{"compound": "Bi2ZnBa2", "space_group": "#72", "system": "temperature: 300", "method": "Boltzmann equation in PET-MAD, on a structure that the potential relaxed and DFT didn't", "mean LTC at 300 K (phonon Boltzmann equation, machine-learned force field) [W/(m·K)]": 1.02, "lattice thermal conductivity along the most conductive direction at 300 K from the Boltzmann transport equation with a machine-learned potential [W/(m·K)]": 1.21, "lowest directional lattice thermal conductivity at 300 K from the Boltzmann transport equation with a machine-learning interatomic potential [W/(m·K)]": 0.87, "κL,max/κL,min at 300 K (MLIP, BTE)": 1.39, "average lattice thermal conductivity without isotope scattering at 300 K from the Boltzmann transport equation with a machine-learned interatomic potential [W/(m·K)]": 1.03, "mean ratio of phonon linewidth to phonon frequency at 300 K from the Boltzmann equation with MLIP force constants [%]": 2.6}